Computed values

According to r2SCAN meta-GGA, a Zn atom (bonded to 4 O at 1.94 to 2.00 Å) in a-InGaZnO (In:Ga:Zn = 4:2:3) (defect-free, quenched sample 5) (remark: such values missed their lab check; a learned potential made the glass) has a ⁶⁷Zn quadrupole coupling constant (C_Q) of -15.3 MHz and a quadrupolar asymmetry of 0.22. According to LAK on r2SCAN geometries, a Zn atom (neighbours O at 1.96, 2.00 and 2.03 Å; H at 1.57 Å; nearest metal Zn at 2.72 Å; 1.57 Å from the defect) at an O vacancy holding one H (charge +1; as H on metal; the missing O was bonded to 1 In, 1 Ga and 2 Zn; nearest metals Ga at 2.0 Å, Zn at 2.2 Å, Zn at 2.4 Å, In at 3.0 Å and Ga at 3.1 Å) in glassy InGaZnO$_4$ (remark: such values missed their lab check; a learned potential made the glass) has a ⁶⁷Zn quadrupole coupling constant (C_Q) of -18.4 MHz and a quadrupolar asymmetry of 0.77. At the HSE06 on r2SCAN geometries level, a Zn atom (bonded to 4 O; 3.45 Å from the defect) at an O vacancy holding one H (charge -1; as H on metal; the missing O was bonded to 1 Ga and 3 Zn; nearest metals Ga at 1.7 Å, Zn at 2.0 Å, Zn at 2.5 Å, Zn at 2.6 Å and Zn at 3.3 Å) in a-InGaZnO (In:Ga:Zn = 1:1:4) (remark: such values missed their lab check; a learned potential made the glass; it may ionize in a larger cell; metals trap two of the electrons, and in HSE06 such forms are almost never as stable as charge +1; includes a lasting rearrangement of the glass) shows a ⁶⁷Zn quadrupole coupling constant (C_Q) of 18.9 MHz. According to r2SCAN with semicore states, a Zn atom (bonded to 4 O at 1.91 to 2.08 Å) in amorphous In-Ga-Zn oxide (In:Ga:Zn = 3:1:2) (defect-free, quenched sample 6) (remark: such values missed their lab check; a learned potential made the glass) has a ⁶⁷Zn quadrupole coupling constant (C_Q) of -21.5 MHz. According to r2SCAN meta-GGA, a Zn atom (neighbours O at 1.95, 1.98 and 2.08 Å; H at 1.75 Å; nearest metal Zn at 2.80 Å; 1.75 Å from the defect) at interstitial H (charge -1; as H on metal; nearest metals Zn at 1.7 Å, Zn at 1.8 Å, Zn at 2.7 Å, Zn at 3.1 Å and Zn at 3.2 Å) in amorphous In-Ga-Zn oxide (In:Ga:Zn = 5:1:6) (remark: such values missed their lab check; a learned potential made the glass; usually not the lowest form at this charge) has a ⁶⁷Zn quadrupole coupling constant (C_Q) of 28.5 MHz and a quadrupolar asymmetry of 0.37. At the LAK on r2SCAN geometries level, a Zn atom (bonded to 4 O; to 3 O without the defect; 3.88 Å from the defect) at an O vacancy holding one H (charge -1; as H on metal; the missing O was bonded to 1 Ga and 2 Zn; nearest metals Ga at 1.5 Å, Zn at 1.7 Å, Zn at 1.8 Å, Zn at 2.7 Å and Ga at 3.3 Å) in a-InGaZnO (In:Ga:Zn = 1:3:6) (remark: such values missed their lab check; a learned potential made the glass; metals trap two of the electrons, and in HSE06 such forms are almost never as stable as charge +1) shows a ⁶⁷Zn quadrupole coupling constant (C_Q) of 27.9 MHz. According to HSE06 on r2SCAN geometries, a Zn atom (bonded to 4 O; 3.69 Å from the defect) at an O vacancy holding one H (charge +1; as H on metal; the missing O was bonded to 4 Zn; nearest metals Zn at 1.7 Å, Zn at 2.1 Å, Zn at 2.7 Å, Zn at 2.7 Å and Ga at 3.2 Å) in non-crystalline Ga-Zn oxide of metal composition Ga:Zn = 1:5 (remark: such values missed their lab check; a learned potential made the glass) has a ⁶⁷Zn quadrupole coupling constant (C_Q) of -20.5 MHz. At the r2SCAN meta-GGA level, a Zn atom (bonded to 4 O and 1 H; to 4 O without the defect; 1.90 Å from the defect) at interstitial H (charge -1; as H on metal; nearest metals Zn at 1.8 Å, Zn at 1.9 Å, In at 2.1 Å, Zn at 2.9 Å and Zn at 3.0 Å) in non-crystalline In-Zn oxide of metal composition In:Zn = 1:3 (remark: such values missed their lab check; a learned potential made the glass; usually not the lowest form at this charge; the sign means little, as η is near 1) shows a ⁶⁷Zn quadrupole coupling constant (C_Q) of -10.7 MHz and a quadrupolar asymmetry of 0.95. According to LAK on r2SCAN geometries, a Zn atom (bonded to 4 O; 2.56 Å from the defect) at interstitial H (charge +1; as a hydroxyl; nearest metals Zn at 2.6 Å, In at 2.6 Å, In at 2.8 Å, Zn at 2.8 Å and Ga at 3.0 Å) in a-InGaZnO (In:Ga:Zn = 1:1:2) (remark: such values missed their lab check; a learned potential made the glass; the sign means little, as η is near 1) has a ⁶⁷Zn quadrupole coupling constant (C_Q) of 25.5 MHz.